Cu2Ni3La (P6/mmm) | r²SCAN | ε1 at 633 nm -5.3 | optical dielectric constant (imaginary part, 633 nm) 20
Pt9Al2Sb (P4/mmm) | r²SCAN | ε1 at 633 nm 13 | optical dielectric constant (imaginary part, 633 nm) 41
Ga3In4Sr (P4/mmm) | r²SCAN | ε1 at 633 nm -2.6 | optical dielectric constant (imaginary part, 633 nm) 28
AuCuYCa (Amm2) | r²SCAN | ε1 at 633 nm -9.6 | optical dielectric constant (imaginary part, 633 nm) 10